We ran PBEsol+D3(BJ) on ordered InSb0.25P0.75 (space group P-43m) (remark: doubtful: it includes the strain energy of another functional's geometry) and found that its energy of mixing ΔE_mix (reference states: InP and InSb, both in space group F-43m) is 41.15 meV atom⁻¹.